Simulation summary

When a (001) slab of tetragonal platinum tin phosphide (Pt5SnP) in P4/mmm is calculated with DFT (r2SCAN), the surface energy is 0.97 J/m2.
When GaN: GaN with 1 F, 1 Mg and 2 H added, and 1 Ga and 1 N removed, in charge state +1, structure c75501 is calculated with our DFT code (PBEsol), the energy from the start is -2.41 eV.
When cubic cesium lithium tungsten oxide (CsLiWO4) in F-43m is calculated with rev-vdW-DF2, the density is 4.23 g/cm³ and the energy above competing phases is 12 meV/atom.
When the H_{i} defect in orthorhombic PbBr2 is calculated with the study of a defect (r²SCAN+rVV10, against HSE06's band edges), the defect's formation energy in mid-gap, under the growth that favours it is 1.65 eV.
We ran r²SCAN+rVV10 on orthorhombic KLa2Th2Ni4 intermetallic in Immm and found that its density is 7.12 g/cm³, its energy above competing phases is 67 meV/atom, its cohesive energy is 4.85 eV/atom and its states at Fermi level is 0.77 per eV per atom.
When trigonal NaMgGeSe3 in P-31m is calculated with hybrid DFT (HSE06), the calculated band gap is 2.91 eV.
When monoclinic YCBr in C2/m is calculated with optB86b-vdW, the energy of formation is -1.18 eV/atom.
We ran VASP (PBE, rigid bands) on CH3|Si4|CH3 at +1% strain with 19×10¹² electrons per cm² and found that its Stark shift of the gap is -36 meV, its gate voltage is 3.13 V and its capacitance-equivalent thickness is 1.73 nm.